crystal, space group, case, functional, remark, result
"one Pd atom on free-standing monolayer h-BN with a single B vacancy, at 6% biaxial tension", -, where it lands, r2SCAN+rVV10, this method missed its lab check, perpendicular distance from the mid-plane of the sheet 0.80 Å
β-Si3N4(0001) with surface group densities of 6.0 nm⁻² (OH) and 6.0 nm⁻² (NH), -, "reaction Ru(tmm)(CO)3 → Ru(tmm)(CO)2* + CO (Ru(tmm)(CO)3 = tricarbonyl(trimethylenemethane)ruthenium) at a full inhibitor layer of (dimethylamino)trimethylsilane (bound by SiMe3(NMe2) + H* → SiC3H9* + C2H7N; 2.0 per nm²), less one molecule per cell,, 1.50 nm² surface unit cell, gas-phase pressure of 10 Pa", transition-state theory on HSE06-D3(BJ)//r2SCAN+rVV10, not checked against measurements; an unconfirmed saddle; the slab has a lower form; with estimated vibrations, "log10 of the net rate per site in s⁻¹ at 150 °C, ignoring competing reactions -12.5; log10 of the net rate per site in s⁻¹ at 250 °C, ignoring competing reactions -10.2; log10 of the net rate per site in s⁻¹ at 350 °C, ignoring competing reactions -8.5"
the gas-phase dissociative ionization e⁻ + CoMe(CO) → CoMe + CO⁺ + 2 e⁻, -, -, ωB97M-V//ωB97X-D3(BJ), not checked against measurements; the double hybrid and the other functionals disagree, thermochemical reaction threshold ΔE(0 K) 15.41 eV
amorphous In-Zn-O with In:Zn = 5:1, -, "In atom (bonded to 4 O and 1 H; to 5 O without the defect; 1.99 Å from the defect) at an O vacancy holding one H (charge -1; as H on metal; the missing O was bonded to 3 In; nearest metals In at 1.9 Å, In at 2.0 Å, In at 2.4 Å, In at 2.7 Å and Zn at 4.0 Å)", HSE06 on r2SCAN geometries, "such values missed their lab check, which had only other elements; a learned potential made the glass; the structure isn't a minimum in HSE06; it may ionize in a larger cell; metals trap two of the electrons, and in HSE06 such forms are almost never as stable as charge +1", ¹¹⁵In NMR quadrupolar coupling parameter C_Q 200 MHz
gas-phase oxygen transfer MoCp2 + N2O → MoOCp2 + N2, -, -, transition-state theory with Eckart tunneling on r2SCAN-D4//ωB97X-D3(BJ), "the same calculation in ωB97M-V missed its lab check on rates; spin-contaminated; needs a change of spin, so may be far slower; overstated, as the saddle lies below the reactants", log10(k_∞/cm³ molecule⁻¹ s⁻¹) at 100 °C on the singlet surface -9.4; log10(k_∞/cm³ molecule⁻¹ s⁻¹) at 200 °C on the singlet surface -9.4; log10(k_∞/cm³ molecule⁻¹ s⁻¹) at 300 °C on the singlet surface -9.4; log10(k_∞/cm³ molecule⁻¹ s⁻¹) at 400 °C on the singlet surface -9.5
amorphous SiO2 with 4.1 OH per nm², -, "reaction O-H* + MoO2Cl2 → O-MoO2Cl* + HCl at a full inhibitor layer of butyltrihydroxysilane (bound by Si(nBu)(OH)3 + H* → SiC4H11O2* + H2O; 2.8 per nm²), 1.45 nm² cell", ωB97M-V//r2SCAN+rVV10, not checked against measurements; one patch of a glass that a learned potential made; the separated products may be too high; the slab has a lower form, "overall reaction energy, separated reactants to separated products 0.25 eV"
amorphous InGaZnO4 (cooled at 270 K/ps), -, "O atom (neighbours Ga at 1.84 Å (which has 4 O), Zn at 1.99 Å (4 O), Zn at 2.04 Å (4 O); 1.84 Å from the defect) at an O vacancy holding one H (charge +1; as H on metal; the missing O was bonded to 1 In and 2 Zn; nearest metals Zn at 1.8 Å, In at 2.2 Å, Zn at 2.3 Å, In at 2.8 Å and Ga at 3.1 Å)", DFT (r2SCAN), "such values missed their lab check; a learned potential made the glass; includes a lasting rearrangement of the glass; the sign means little, as η is near 1", nuclear quadrupole coupling constant C_Q of ¹⁷O 2.69 MHz; asymmetry η_Q of the quadrupole coupling tensor 0.92
"an extra Cu atom in amorphous SiO2 of ordinary density, built by bond switching", -, "charge +1, mean over cells", PBEsol on r2SCAN geometries, not checked against measurements; the glass is a bond-switching model, activation barrier for moving 10 Å from the ground-state site 0.74 eV
SiO2 glass with six Si atoms per OH group (represented by Si36O75H6), -, "one CO molecule, diffusion bottleneck in a single cell, Si7O7 ring, centred 2.08 Å from the closest atom of the pristine glass, closest O···O contact 2.45 Å", PBE0-D3(BJ) on r2SCAN+rVV10 geometries, not checked against measurements; the glass is a bond-switching model, "permeation activation energy E_P (maximum along the most favorable pathway through the glass, measured from the free gas) 1.05 eV; energy barrier for diffusion along the easiest path through the glass (highest point minus lowest-energy site) 1.31 eV"
polar orthorhombic (Pca21) ZrO2 with Mg on 3.12% of the cation sites and Mo on 3.12% of the cation sites, -, "stress-free, one quasi-random Zr30MgMoO64 cell, single domain, axis 1 the long one and 3 along the polarization as counted from fluorite", DFT-LDA, not checked against measurements, elastic constant C44 82 GPa; elastic constant C55 88 GPa; elastic constant C66 122 GPa
amorphous In-Ga-Zn-O (In:Ga:Zn = 4:2:3), -, "Zn atom (bonded to 4 O at 1.89 to 2.09 Å), pristine, quenched model 6", LAK on r2SCAN geometries, such values missed their lab check; a learned potential made the glass, ⁶⁷Zn quadrupolar coupling constant C_Q 20.1 MHz
"SiBr3CH3(ads) on TiSi2(021) (C49 structure, Si termination, a < c < b)", -, -, optB88-vdW//rev-vdW-DF2, the same calculation in rev-vdW-DF2 missed its lab check, "adsorption energy E_ads (negative = bound) -0.57 eV; formation energy (gas-phase reference states: CH4, SiH4, HBr, H2) -2.89 eV"
Ta(CH3)2Cl(a) → Ta(CH3)Cl(a) + CH3(a) at the Si-terminated TaSi2(10-12) surface, -, -, optB88-vdW//rev-vdW-DF2, the same calculation in rev-vdW-DF2 missed its lab check; the surface itself rearranges, E_a from the adsorbed reactant 0.57 eV
"Ru_4 on TiN(111):O, with O in all sites of the next N layer", -, "lowest-energy 2D structure, lying flat", r2SCAN+rVV10, an idealized termination, "r_min(Ru-Ru) within the cluster 2.23 Å; min. distance to a surface oxygen atom 1.97 Å; overall charge state of the cluster from Bader charge analysis 1.49 e; Hirshfeld-partitioned net spin moment on the supported cluster 0.3 μB; binding energy of the cluster to the surface, relative to the free cluster in the same frozen geometry (positive if bound) 4.17 eV"
product complex of the vapor-phase ligand redistribution RuCl2(CO)3 + AlH3 → RuHCl(CO)3 + AlH2Cl, -, spin singlet, PBE0-D3(BJ)//ωB97X-D3(BJ), not checked against measurements, 298 K enthalpy referenced to the isolated reactants -358.0 kJ mol⁻¹
AlH(OH2) + H⁻ channel of DEA to gaseous AlH2(OH2), -, -, B2GP-PLYP-D3(BJ)//ωB97X-D3(BJ), not checked against measurements; a structure keeps a stray imaginary mode, thermochemical reaction threshold ΔE(0 K) 1.77 eV
elementary step C2H5* + * → CH3CH* + H* on Rh(111), -, -, optB88-vdW//rev-vdW-DF2, not checked against measurements, ΔE_rxn (species adsorbed separately) -0.18 eV
the gas-phase dissociative electron attachment e⁻ + SnMe3(CF3) → SnMe2(CF3)⁻ + CH3, -, -, ωB97M-V//ωB97X-D3(BJ), not checked against measurements, thermochemical reaction threshold ΔE(0 K) 0.66 eV
Au monomer on bare AlN(10-10), -, -, DFT (PBEsol), the same calculation in r2SCAN+rVV10 missed its lab check on metal adatoms, atomic adsorption energy with respect to the isolated atom (negative means binding) -2.296 eV
one H2O molecule on free-standing pristine monolayer InSe, -, -, rev-vdW-DF2 on r2SCAN+rVV10 geometries, r2SCAN+rVV10 missed its lab check on the few such cases measured; an electronic state is unsure, "ΔE (in-pore well, vs. free gas) 0.94 eV"
elementary step Al(CH3)2Br* + * → Al(CH3)2* + Br* on Al3Ta(110) with Al termination, -, -, RPBE//rev-vdW-DF2, -, E_a from the adsorbed reactant 0.36 eV; transition-state energy referenced to the vapour-phase reactant -0.29 eV
Ti-for-W substitution in amorphous W2C, -, averaged over the different sites, DFT (r2SCAN), not checked against measurements; a learned potential made the glass; sites were chosen for an easy hop of the host's atom, "E_b(solute–V_W), neighbouring pair, positive for attraction -0.06 eV; barrier to jump into a neighbouring W vacancy 0.54 eV; activation energy of the vacancy hop relative to that of W itself (difference in barriers minus vacancy binding) -0.39 eV"
gas-phase InFCl2 fragmenting into InFCl and atomic chlorine, -, -, CCSD(T)//ωB97X-D3(BJ), not checked against measurements, "bond strength (BDE, 0 K) 3.65 eV"
CaNi2Si, "P6_3/mmc, No. 194", r²SCAN geometry, LAK, -, ballistic conductance per unit area across the (0001) plane 0.333 ×10¹⁵ S/m²; ballistic conductance per unit area across the (10-10) plane 0.886 ×10¹⁵ S/m²; ballistic conductance per unit area across the (11-20) plane 0.880 ×10¹⁵ S/m²; ballistic conductance per unit area across the (10-11) plane 0.845 ×10¹⁵ S/m²
gas-phase dissociative electron attachment e⁻ + Mo(MeCp)(CO)(NO) → Mo(MeCp)(CO)⁻ + NO, -, -, r2SCAN-D4//ωB97X-D3(BJ), not checked against measurements; a ground state's spin is unsure, thermochemical reaction threshold ΔE(0 K) 2.87 eV
gas-phase dissociative ionization e⁻ + RhCp2 → RhCp⁺ + Cp + 2 e⁻, -, -, B2GP-PLYP-D3(BJ)//ωB97X-D3(BJ), not checked against measurements, thermochemical reaction threshold ΔE(0 K) 10.56 eV
gaseous AlCl(NHMe), -, name: chloro(methylamido)aluminium, binary-encounter-Bethe (BEB) theory on Hartree-Fock orbitals with an ωB97M-V threshold, not checked against measurements, Maxwellian electron-impact ionization rate coefficient at T_e = 2 eV 4.9e-16 m³/s; Maxwellian electron-impact ionization rate coefficient at T_e = 3 eV 3.2e-15 m³/s; Maxwellian electron-impact ionization rate coefficient at T_e = 5 eV 1.8e-14 m³/s; Maxwellian electron-impact ionization rate coefficient at T_e = 10 eV 8.6e-14 m³/s
gas-phase reaction AlH3 → AlH + H2, -, -, RPBE//PBE0-D3(BJ), the same calculation in ωB97M-V missed its lab check, reaction enthalpy at 298 K 108.6 kJ mol⁻¹
Lu-site vacancy at the Lu/Si-terminated surface of the CrB-type LuSi(001) slab, -, unreconstructed surface, r2SCAN + transition-state theory with r2SCAN vibrations, this method missed its lab check on pure metals' adatoms; a lower path may exist; this ideal face wouldn't be stable in equilibrium, "log10 D_defect (cm²/s) at 300 °C, ⊥ [100] -27.3; decimal logarithm of the thickness-weighted surface mass diffusivity δD in cm³/s at 100 °C, across [100], in the stoichiometric crystal -63.0; decimal logarithm of the thickness-weighted surface mass diffusivity δD in cm³/s at 300 °C, across [100], in the stoichiometric crystal -44.1; decimal logarithm of the thickness-weighted surface mass diffusivity δD in cm³/s at 400 °C, across [100], in the stoichiometric crystal -38.9"
amorphous In-Ga-Zn-O (In:Ga:Zn = 1:1:4), -, "84 O atoms, pristine, quenched model 4", DFT (r2SCAN), not checked against measurements; a learned potential made the glass, "mean initial-state 1s binding energy of the 3 O atoms bound to 2 Ga and 2 Zn minus that of all O atoms 0.85 eV; mean initial-state 1s binding energy of the 9 O atoms bound to 1 Ga and 2 Zn minus that of all O atoms -0.37 eV; mean initial-state 1s binding energy of the 10 O atoms bound to 1 Ga and 3 Zn minus that of all O atoms 0.42 eV; average initial-state O 1s binding energy shift of the 5 atoms coordinated by 2 In, 1 Ga and 1 Zn relative to the overall O average 0.20 eV; mean initial-state 1s binding energy of the 4 O atoms bound to 2 In and 2 Zn minus that of all O atoms -0.06 eV; mean initial-state 1s binding energy of the 4 O atoms bound to 3 In and 1 Zn minus that of all O atoms 0.00 eV"
the gas-phase dissociative electron attachment e⁻ + CHF2Cl → CF2Cl⁻ + H, -, -, PBE0-D3(BJ)//ωB97X-D3(BJ), not checked against measurements, thermochemical reaction threshold ΔE(0 K) 2.31 eV
amorphous In-Ga oxide (In:Ga = 1:1), -, "O atom (bonded to 2 In and 1 Ga; 3.38 Å from the defect) at an O vacancy holding one H (charge -1; as H on metal; the missing O was bonded to 2 In and 1 Ga; nearest metals In at 1.8 Å, In at 2.1 Å, Ga at 2.1 Å, In at 3.7 Å and Ga at 3.7 Å)", HSE06 on r2SCAN geometries, "such values missed their lab check; a learned potential made the glass; metals trap two of the electrons, and in HSE06 such forms are almost never as stable as charge +1", nuclear quadrupole coupling constant C_Q of ¹⁷O 4.75 MHz